DFT results

* Mg$_4$MnRh$_5$ in P4/mmm: r²SCAN density of states at the Fermi energy 0.49 per eV per atom
* NiPdZn$_2$ in Fm$\bar{3}$m: r²SCAN density of states at the Fermi energy 0.53 per eV per atom
* Zr$_2$Ta$_3$Rh in P6$_3$/mmc: r²SCAN density of states at the Fermi energy 0.57 per eV per atom
* TaRh$_2$Pt in P4/mmm: r²SCAN density of states at the Fermi energy 0.68 per eV per atom
* CaFeIn$_5$ in P4/mmm: r²SCAN density of states at the Fermi energy 0.46 per eV per atom
* TaMo$_4$Se$_{10}$ in P1: r2SCAN+rVV10 density of states at the Fermi energy 0.31 per eV per atom
* MgGa2 in P63/mmc: r²SCAN density of states at the Fermi energy 0.23 per eV per atom
* Ca2HfPt7P3 in I-4m2: r²SCAN density of states at the Fermi energy 0.32 per eV per atom
* Ca$_8$Rh$_3$Au$_2$ in Cmmm: r²SCAN density of states at the Fermi energy 0.31 per eV per atom
* SrBi2Cu2O4Se2 in I4/mmm: r2SCAN+rVV10 density of states at the Fermi energy 0.55 per eV per atom
* Hf$_3$Mn$_2$Zn in P4/mmm: r²SCAN density of states at the Fermi energy 1.05 per eV per atom
* Mg$_2$Pd$_3$In$_5$ in Cmc2$_1$: r²SCAN density of states at the Fermi energy 0.36 per eV per atom